fcc Rh(111) with a trigonal La2O3(0001) overlayer
functional: r2SCAN+rVV10
remark: an idealized interface; this method failed its lab check
ion-clamped inverse interfacial capacitance Ci⁻¹: -0.6 m²/F
extra SiO₂-equivalent thickness with electronic screening only: -0.2 Å

fcc Ni(100) with a HfO2(001) (Pbca) overlayer
functional: r2SCAN+rVV10
remark: an idealized interface; this method failed its lab check
ion-clamped inverse interfacial capacitance Ci⁻¹: -0.7 m²/F
extra SiO₂-equivalent thickness with electronic screening only: -0.2 Å

bcc W(100) with a monoclinic HfZrO4(001) overlayer
functional: r2SCAN+rVV10
remark: an idealized interface; this method failed its lab check
ion-clamped inverse interfacial capacitance Ci⁻¹: -1.5 m²/F
extra SiO₂-equivalent thickness with electronic screening only: -0.5 Å

fcc Pt(111) with a TiO2(101) (P4_2/mnm) overlayer, which rearranged
functional: r2SCAN+rVV10
remark: an idealized interface; this method failed its lab check
ion-clamped inverse interfacial capacitance Ci⁻¹: -0.9 m²/F
extra SiO₂-equivalent thickness with electronic screening only: -0.3 Å

orthorhombic SrRuO3(010) with an orthorhombic SrZrO3(010) overlayer
functional: r2SCAN+rVV10
remark: an idealized interface; this method failed its lab check
ion-clamped inverse interfacial capacitance Ci⁻¹: 0.0 m²/F
extra SiO₂-equivalent thickness with electronic screening only: 0.0 Å

fcc Cu(111) with a trigonal La2O3(0001) overlayer
functional: r2SCAN+rVV10
remark: an idealized interface; this method failed its lab check
ion-clamped inverse interfacial capacitance Ci⁻¹: -0.3 m²/F
extra SiO₂-equivalent thickness with electronic screening only: -0.1 Å

P21 HfZrO4(10-2) on P-6m2 WN(0001)
functional: r2SCAN+rVV10
remark: an idealized interface; this method failed its lab check
ion-clamped inverse interfacial capacitance Ci⁻¹: 0.4 m²/F
extra SiO₂-equivalent thickness with electronic screening only: 0.1 Å

fcc Cu(111) with a rhombohedral Ga2O3(0001) overlayer
functional: r2SCAN+rVV10
remark: an idealized interface; this method failed its lab check
ion-clamped inverse interfacial capacitance Ci⁻¹: -1.7 m²/F
extra SiO₂-equivalent thickness with electronic screening only: -0.6 Å

bcc Ta(110) with a cubic SrF2(110) overlayer
functional: r2SCAN+rVV10
remark: an idealized interface; this method failed its lab check
ion-clamped inverse interfacial capacitance Ci⁻¹: -1.9 m²/F
extra SiO₂-equivalent thickness with electronic screening only: -0.7 Å

Ge(001) with an epitaxial SrTiO3 overlayer, with 0 added O atoms
functional: r2SCAN+rVV10
remark: an idealized interface; not checked against measurements
ion-clamped inverse interfacial capacitance Ci⁻¹: 9.7 m²/F
extra SiO₂-equivalent thickness with electronic screening only: 3.4 Å

fluorite-type NiSi2(110) with a cubic BaZrO3(110) overlayer
functional: r2SCAN+rVV10
remark: an idealized interface; this method failed its lab check
ion-clamped inverse interfacial capacitance Ci⁻¹: 0.9 m²/F
extra SiO₂-equivalent thickness with electronic screening only: 0.3 Å

fcc Ni(100) with a rhombohedral LiNbO3(11-20) overlayer
functional: r2SCAN+rVV10
remark: an idealized interface; this method failed its lab check
ion-clamped inverse interfacial capacitance Ci⁻¹: -1.6 m²/F
extra SiO₂-equivalent thickness with electronic screening only: -0.6 Å